Formula, Symmetry, Case, Theory, Remark, Result
a-InGaZnO (In:Ga:Zn = 2:1:1), -, "Zn atom (bonded to 4 O; 2.72 Å from the defect) at interstitial H (charge -1; as H on metal; nearest metals Ga at 1.6 Å, In at 2.6 Å, Ga at 2.7 Å, Zn at 2.7 Å and Ga at 2.8 Å)", r2SCAN meta-GGA, "not checked against measurements; a learned potential made the glass; usually not the lowest form at this charge; without the cell's charged background, about 0.2 eV higher per unit of positive charge; with the core hole its sign may differ", "Zn 1s binding energy shift in the initial-state approximation, relative to the Zn mean in the pristine film 0.05 eV; initial-state Zn 1s core-level binding energy shift relative to the same atom in the defect-free structure -0.44 eV"
zinc-blende GaAs, F-43m, "Cu on Ga's site next to Te on As's site, charge -1", r2SCAN meta-GGA, "such values missed their lab check, which had only other elements; one k-point can split like atoms by about 0.3 eV", "initial-state Ga 2p core-level binding-energy shift relative to the perfect crystal, averaged over 3 atoms 3.3 Å from the defect center -0.04 eV; initial-state Ga 2p core-level binding-energy shift relative to the perfect crystal, averaged over 5 atoms 4.1 Å from the defect center -0.35 eV; initial-state Ga 2p core-level binding-energy shift relative to the perfect crystal, averaged over 3 atoms 4.9 Å from the defect center -0.39 eV"
rutile SnO2, P42/mnm, "Tc on Sn's site, charge 0, spin 3/2, about D2h symmetry, nucleus: O with 3 Sn at 2.06 Å, 4.26 Å from the atom with the most spin, mean of 8 alike", r2SCAN on HSE06 geometries, in a test radical the isotropic part was over 25% off the all-electron value, ¹⁷O isotropic hyperfine coupling constant -0.72 MHz; anisotropic part b of the ¹⁷O hyperfine interaction (A∥ = a_iso + 2b) -0.22 MHz
Ga-Zn-O in the amorphous phase (Ga:Zn at. ratio 5:1), -, "O atom (bonded to 3 Ga; 2.90 Å from the defect) at interstitial H (charge +1; as a hydroxyl; nearest metals Ga at 2.4 Å, Ga at 2.5 Å, Ga at 2.7 Å, Ga at 3.1 Å and Ga at 3.4 Å)", r2SCAN meta-GGA, such values missed their lab check; a learned potential made the glass; includes a lasting rearrangement of the glass, ¹⁷O quadrupolar coupling constant C_Q 5.32 MHz; EFG asymmetry parameter η 0.58
single Ta-for-Al substitution in the surface plane of RuAl(110) with mixed Al/Ru termination, -, -, RPBE on rescaled rev-vdW-DF2 geometries, the same calculation in rev-vdW-DF2 missed its lab check on pure metals, "formation energy of substitutional Ta on the Al site (referenced to the elemental solids) -0.01 eV; impurity segregation energy, E(this site) − E(same site type 4.2 Å deep) 0.46 eV"
cubic elemental silicon, No. 227, "Ag dopant on the Si lattice site at the Shockley partial with 30° between its line and Burgers vector, Burgers vector 1/6⟨112⟩, line along ⟨110⟩, glide plane (111), core structure: glide set, with its core atoms paired along the line, one defect per 15.4 Å of line", HSE06 on r2SCAN geometries, the same calculation in r2SCAN missed its lab check, "E_b to the dislocation (E_b > 0 attractive), E_F at midgap, q_core = -1, q_bulk = 0 1.41 eV; defect–dislocation interaction energy at defect charge q = +1, with attraction counted as positive 1.42 eV; defect–dislocation interaction energy at defect charge q = 0, with attraction counted as positive 1.36 eV; defect–dislocation interaction energy at defect charge q = -1, with attraction counted as positive 1.62 eV"
clean β-Si3N4(0001) slab, -, "C atom (bonded to 2 F and 2 C; C-F 1.31 to 1.42 Å, C-C 1.57 Å) of intact adsorbed octafluorocyclobutane, coverage 0.67 × 10¹⁴ cm⁻²", r2SCAN ΔSCF on r2SCAN+rVV10 geometries, "not checked against measurements; the surface is metastable, as it has a lower form; at best metastable, as a reacted form is lower; less sure, as electrons probably drifted into a level that the hole pulls down", core-level C 1s binding-energy shift (relative to C bonded to 2 F and 2 C in gaseous C4F8) -0.53 eV; final-state (screening) part of the C 1s shift (relative to C bonded to 2 F and 2 C in gaseous C4F8) -1.80 eV
"single Ru adatom at an A step (with a square microfacet), with Mn in every third site of its edge, of Ru(0001)", -, -, transition-state theory on RPBE with PBEsol's prefactor, the same calculation in r2SCAN+rVV10 missed its lab check on barriers; the added element's arrangement is assumed, "interlayer mass-transport rate per path, hopping mechanism, downward, at 25 °C 0.0027 s⁻¹; interlayer mass-transport rate per path, hopping mechanism, downward, at 100 °C 2.7 s⁻¹; interlayer mass-transport rate per path, hopping mechanism, downward, at 250 °C 7200 s⁻¹; interlayer mass-transport rate per path, hopping mechanism, downward, at 400 °C 560000 s⁻¹"
cubic hafnium(IV) carbide, No. 225, ruthenium incorporated on the hafnium sublattice (Ru_Hf), RPBE on r2SCAN geometries, not checked against measurements, heat of solution of ruthenium (references: bulk Ru and bulk Hf) 4.05 eV
Ga-Zn-O in the amorphous phase (Ga:Zn at. ratio 1:2), -, "O atom (bonded to 1 Ga and 3 Zn at 1.83 to 2.11 Å), quenched, defect-free, sample ID 3", r2SCAN with semicore states, such values missed their lab check; a learned potential made the glass, ¹⁷O quadrupolar coupling constant C_Q -2.69 MHz
Al(CH3CH(CH2)CH3)2(iPr-amd) adsorbed on Al/Cu-terminated η2-CuAl(001) (axes b < c < a), -, "iPr-amd: N,N'-diisopropylacetamidinate", r2SCAN+rVV10//rev-vdW-DF2, "the same calculation in rev-vdW-DF2 missed its lab check; some starts fell apart, so it may be short-lived", "E_ads (negative if bound) -1.44 eV; formation energy taking Al(s), CH4(g), NH3(g) and H2(g) as the reference states 10.58 eV"
In-Ga-O in the amorphous phase (In:Ga at. ratio 1:2), -, "Ga atom (bonded to 4 O; 3.43 Å from the defect) at an O vacancy holding one H (charge -1; as H on metal; the missing O was bonded to 2 In and 2 Ga; nearest metals In at 1.8 Å, Ga at 2.0 Å, In at 2.1 Å, Ga at 2.5 Å and Ga at 3.7 Å)", r2SCAN meta-GGA, "such values missed their lab check; a learned potential made the glass; metals trap two of the electrons, and in HSE06 such forms are almost never as stable as charge +1", ⁷¹Ga quadrupole coupling C_Q (eQV_zz/h) 20.3 MHz; EFG asymmetry parameter η 0.80
orthorhombic titanium disilicide, No. 70, "randomly distributed Ni_Ti substitutional defects, mean over directions with stationary atoms, defect-to-lattice-site ratio 11.9:100, or 36% of the titanium positions", LDA + Kubo-Greenwood on PBEsol geometries, -, residual resistivity ρ_0 181 uOhm cm; residual resistivity per unit defect concentration 15 μΩ cm per % of sites
In-Zn-O in the amorphous phase (In:Zn at. ratio 1:2), -, "Zn atom (bonded to 5 O; 2.42 Å from the defect) at an O vacancy holding two H (charge +2; as one H on metal and a hydroxyl; the missing O was bonded to 2 In and 1 Zn; nearest metals Zn at 1.9 Å, In at 2.0 Å, In at 2.0 Å, In at 3.2 Å and Zn at 3.9 Å)", r2SCAN meta-GGA, such values missed their lab check; a learned potential made the glass, ⁶⁷Zn quadrupolar coupling constant C_Q -14.9 MHz; EFG asymmetry parameter η 0.50
SiH2Cl2 adsorbed on Ni/Si-terminated NiSi(111) precovered with 1.3 iPr-amd per nm², -, "1.54 nm² cell, iPr-amd: N,N'-diisopropylacetamidinate", rev-vdW-DF2, this method missed its lab check on clean surfaces, E_ads (negative if bound) -0.53 eV
bare In0.5Ga0.5As(110), -, "etch step *GaBr + HBr(g) → *GaBr-Br + H (on 1 As), where Br is shared with Ga (HBr splitting its H-Br bond; once the site has reacted with 1 HBr), 1.46 nm² cell", RPBE//r2SCAN+rVV10, not checked against measurements; a barrierless path may exist; a higher saddle may lie on the way; the alloy is an ordered stand-in; the molecule first splits at other atoms; the saddle covers only a later part of the step; the saddle covers only part of the step, activation energy of the reverse reaction 0.19 eV
H/Ge(100)-(2×1) with H-Ge-Ge-H dimers, -, "etch step (*Ge)2Ge(OH)2 + H2O(g) → (*Ge)Ge(OH)3 + *GeH (H2O breaking the Ge-Ge back bond; once the site has reacted with 1 H2O), A_cell = 1.28 nm²", r2SCAN+rVV10, "its k-points omit Γ, so the gap may be too wide", "highest occupied orbital energy of the initial slab on the absolute vacuum scale -4.94 eV; slab conduction band minimum (CBM) including surface states, relative to vacuum, before reaction -3.51 eV"
the gas-phase ligand exchange SiHCl2CH3 + Al(CH3)3 → SiCl2(CH3)2 + AlH(CH3)2, -, -, ωB97X-D3(BJ), -, r_Si–C (new bond in product 1) 1.85 angstrom; Mayer bond order of the new Si-C bond in the first product 1.16; Si Hirshfeld charge (first product) 0.38 e; length of the new aluminum–hydrogen bond in the second reaction product 1.59 angstrom; Mayer bond order (MBO) of the newly formed Al–H bond in the second product 0.94; Hirshfeld charge on Al in the second product 0.55 e
hexagonal rhenium, No. 194, "free-standing (0001) nanofilm (thickness 0.89 nm), number of atomic layers N = 4", PBEsol on rescaled r2SCAN geometries, not checked against measurements, E − E_bulk per atom at 0 K 0.591 eV atom⁻¹; excess energy per unit nominal surface area at 0 K 2.89 J/m2
gaseous Si(NMe2)2, -, name: bis(dimethylamido)silicon, G0W0@ωB97X-D3(BJ)//ωB97X-D3(BJ), -, "binding energy of occupied level 1, counted from the highest, with levels of like energy grouped 8.0 eV; binding energy of occupied level 2, counted from the highest, with levels of like energy grouped 8.9 eV; binding energy of occupied level 3, counted from the highest, with levels of like energy grouped 9.5 eV; binding energy of occupied level 4, counted from the highest, with levels of like energy grouped 12.2 eV; binding energy of occupied level 5, counted from the highest, with levels of like energy grouped 13.1 eV; binding energy of occupied level 6, counted from the highest, with levels of like energy grouped 13.9 eV"
InAlP2, P-4m2, "Cr on In's site, with the pure elements as reservoirs", HSE06 hybrid DFT, a hybrid suits this metal reservoir poorly; not checked against measurements, defect formation energy E^f for a mid-gap Fermi level 0.84 eV; most stable charge state with the Fermi level at midgap -1 e; formation energy at the VBM for charge state +1 0.80 eV; formation energy at the VBM for charge state 0 0.96 eV; formation energy at the VBM for charge state -1 1.98 eV; formation energy at the VBM for charge state -2 4.13 eV
TaB2, P6/mmm, "Be migration by the vacancy mechanism, on Ta's site, paired with a vacancy of Ta", PBEsol on r2SCAN geometries, the same calculation in r2SCAN missed its lab check, activation energy for diffusion with a frozen-in vacancy concentration 5.12 eV
a bilayer of GaSe-type GaInS2 (S-Ga-In-S from the bottom) on HfSe2 with its upper layer shifted 5/12 of the cell's long diagonal from AbC CbbC stacking, -, "sites lettered from the bottom, anions in capitals, strained to a common lattice, AbC AccA is at 1/3", r2SCAN+rVV10, not checked against measurements, energy relative to AbC AccA stacking 9.62 meV per unit cell; distance from the top atomic plane of the lower layer to the bottom atomic plane of the upper layer 3.209 angstrom; ΔV (top vacuum − bottom vacuum) -361.5 mV
4H-carborundum, -, "molybdenum incorporated on the silicon sublattice (Mo_Si), 4H polytype, charge 0, spin 1, on the quasi-cubic site of Si, about C3v symmetry, nucleus: Mo with 4 C at 2.02 to 2.07 Å, part of the defect and with the most spin", HSE06 hybrid DFT, -, local spin population from Voronoi analysis 1.571 electrons; PAW-sphere s spin population of the atom 0.009 electrons; net p-electron spin within the atom's projector augmented-wave sphere -0.007 electrons; N_d↑ − N_d↓ in the atom's PAW sphere 1.365 electrons